In-Ga-Zn oxide (amorphous, 5:1:6 metal atomic ratio), O vacancy (charge +1; the missing O was bonded to 1 In and 3 Zn; nearest metals In at 2.0 Å, Zn at 2.4 Å, Zn at 2.5 Å, Zn at 2.7 Å and Zn at 3.7 Å); LAK on r2SCAN geometries (remark: not checked against measurements; a learned potential made the glass; this form is never the stable one in HSE06); RMS field spread σB of the whole In, Ga and H EPR hyperfine pattern about its center of gravity 487.6 mT; rms EPR linewidth ΔB_rms (whole pattern, In, Ga and H hyperfine structure, top-contributing nucleus left out) 10.6 mT; participation ratio P of the spin distribution (~160-atom cell, whole cell = 1) 0.032